Computed values

We ran r2SCANh on BeThN2 (space group P2_1) and found that its theoretical direct band gap is 3.52 eV, its theoretical E_g^SOC is 2.83 eV, its density is 8.64 g/cm^3 and its energy relative to competing phases is -36 meV atom⁻¹. Measurements on BeThN2 (hexagonal) find a density of 9.464 g/cm³ (X-ray density). We ran r2SCAN+D4 on Bi2Te3 (dibismuth tritelluride) (space group C2/m) and found that its theoretical direct band gap is 0.96 eV. Experiment gives Bi2Te3 (R-3m) a smallest direct gap of 0.18 eV. When Sn3I4Br2 (space group Fdd2) is calculated with hybrid DFT (HSE06), the theoretical direct band gap is 2.54 eV. When Mg2Ge3O8 (space group R-3m) is calculated with hybrid DFT (HSE06), the theoretical direct band gap is 5.55 eV, the density is 4.94 g/cm^3 and the energy relative to competing phases is 35 meV atom⁻¹. We ran hybrid DFT (HSE06) on Ta3Ni5Sb5 (space group C2) and found that its theoretical direct band gap is 1.07 eV. We ran hybrid DFT (HSE06) on otavite (CdCO3) (space group R-3c) and found that its theoretical direct band gap is 5.60 eV, its theoretical E_g^SOC is 4.67 eV, its density is 4.93 g/cm^3 and its energy relative to competing phases is -208 meV atom⁻¹. When it is measured, the density is 5.03 g/cm³ (otavite, calculated from X-ray cell). When LaAc3O6 (space group P-3m1) is calculated with hybrid DFT (HSE06), the theoretical direct band gap is 5.27 eV, the theoretical E_g^SOC is 4.97 eV, the density is 8.57 g/cm^3 and the energy relative to competing phases is 9 meV atom⁻¹. We ran hybrid DFT (HSE06) on BeAlB3O7 (space group C2221) and found that its theoretical direct band gap is 7.84 eV, its density is 3.40 g/cm^3 and its energy relative to competing phases is 50 meV atom⁻¹.